Task: estimate the BEEF-vdW result for a cadmium atom occupying an aluminum lattice site (site 1 of 2) in Al3GaAs4 (space group I-42m) (1 of 12 replaced).
Answer: substitution energy E_sub 1.51 eV

Q: What does DFT (PBEsol) give for Ge substituting for Bi in Sc2SbBi (space group Pbcm) (1 in 8)?
A: The substitution energy E_sub is 0.45 eV.

Q: What does hybrid DFT (HSE06) give for Sc substituting for Nb in WC-type NbN (space group P-6m2) (1 in 18)?
A: The substitution energy E_sub is 0.49 eV.

Task: estimate the SevenNet-l3i5+D3(BJ) (machine-learned potential) result for Te substituting for P (site 3 of 10) in BaSi7P10 (space group P1) (1 in 20).
Answer: substitution energy E_sub 0.57 eV